Simulation summary

AMSET (on r2SCAN's bands) run on tetragonal cadmium diphosphide finished: μ_e in the photodiode = 91.9 cm²/Vs, photodiode hole mobility μ_h = 50.0 cm²/Vs
AMSET (on HSE06's bands) run on zinc-blende gallium arsenide, wavelength: 850, thickness: 600, diameter: 5, bias: 1.2, gap: HSE06, bands: hse06 finished: μ_e in the photodiode = 6012.0 cm²/Vs, photodiode hole mobility μ_h = 349.8 cm²/Vs